DFT results

1. rhombohedral LaAlO3 (R-3c), N on O's site next to a vacancy of O, charge +3, C1 symmetry, local vibrational mode: the only one found about its light atoms, mainly a stretch of Al-N: r2SCAN (remark: its lab check passed, but had no case like this; may lie within the host's longitudinal optical band) harmonic wavenumber ν̃ 800 cm⁻¹, harmonic frequency ω with nitrogen-15 substituted for the defect's nitrogen-14 atom 795 cm⁻¹
2. (101) surface of α-cristobalite SiO2 with 4.9 Q³ silanols/nm², band of the O-H stretch of weakly hydrogen-bonded OH bonded to Si (the lower in wavenumber of 2 such; 2 modes per cell) at the reacting site before the step O-H* + SiMe3(OMe) → O-SiMe2(OMe)* + CH4, 1.6 nm² cell: r²SCAN+rVV10 (remark: such values missed their lab check in r2SCAN+rVV10) intensity-weighted average harmonic wavenumber 3696 cm⁻¹, harmonic wavenumber after deuteration (H → D) 2692 cm⁻¹
3. cubic yttrium(III) oxide, defect pair of Si at the Y position and Si at the Y position, charge +2, C1 symmetry, local vibrational mode: the highest of 8: PBEsol at r²SCAN's lattice (remark: its lab check passed, but had no case like this) harmonic wavenumber ν̃ 820 cm⁻¹
4. cadmium(II) telluride, defect pair of P at the Te position and Ag at the Cd position, charge -1, C3v symmetry, local vibrational mode: the highest of 2, 2-fold degenerate: RPBE at r²SCAN's lattice harmonic vibrational frequency (64-site supercell, single k-point) 296 cm⁻¹
5. gallium(III) phosphide, defect pair of Si at the Ga position and Si at the Ga position, charge +1, C2v symmetry, local vibrational mode: the 4th highest of 6, shared by the defect's Si and Si: r2SCAN (remark: a nearby empty level may soften the modes too much) harmonic wavenumber ν̃ 438 cm⁻¹, harmonic vibrational frequency ω after ²⁸Si-to-³⁰Si isotopic substitution of the defect's two Si atoms 431 cm⁻¹
6. alpha-quartz germanium oxide (#152), P at the Ge position, charge +1, C2 symmetry, local vibrational mode: the 3rd highest of 9: RPBE at r²SCAN's lattice (remark: its lab check passed, but had no case like this) harmonic wavenumber ν̃ 1016 cm⁻¹
7. Si0.5Ge0.5(100), with OH on each dimer's Si and H on its Ge, on alternate sides of the row, band of the Mo-O stretch of O bonded to Mo and Si (mixed with the Si-O stretch of O bonded to Mo and Si; one mode per cell) at the reacting site after the step O-H* + MoO2Cl2 → O-MoO2Cl* + HCl, 1.2 nm² cell: rev-vdW-DF2 (remark: one random arrangement of the alloy; the product may have lower forms) band position (harmonic approximation) 845 cm⁻¹
8. β-Si3N4(0001) functionalized with NH2 at 6.0/nm² and NH at 6.0/nm², band of the Si-N stretch of NH2 bonded to Si (mixed with the motion of the slab's own bonds; the lower in wavenumber of 2 such; one mode per cell) at the reacting site after the step Ru(dmbd)(CO)3 → Ru(dmbd)(CO)2* + CO (dmbd = 2,3-dimethylbutadiene), 1.5 nm² cell: PBEsol (remark: such values missed their lab check in r2SCAN+rVV10; the product may have lower forms) band position (harmonic approximation) 786 cm⁻¹